We ran rev-vdW-DF2 on In4AlGaTe2Se4 in Cm and found that its mixing energy relative to In2GaTeSe2 and In2AlTeSe2 in the Cm structure is 6.508 meV atom⁻¹.